plumbic oxide (PbO2) (Pnma), under biaxial strain of +1.5% in the (010) plane by r2SCAN+D3(BJ) (remark: doubtful: the average over energy may be far from the value at the Fermi level itself, and can even change the other way) => density of states within about 0.4 eV of the Fermi level 0.558 states/eV per atom
Sc4CSeS2 (Fmmm) by DFT (PBEsol) => density of states within about 0.4 eV of the Fermi level 0.350 states/eV per atom
W3PtS6Se2 (C2/m) by rev-vdW-DF2 => density of states within about 0.4 eV of the Fermi level 0.407 states/eV per atom
As8Te3 (R-3m) by BEEF-vdW => density of states within about 0.4 eV of the Fermi level 0.183 states/eV per atom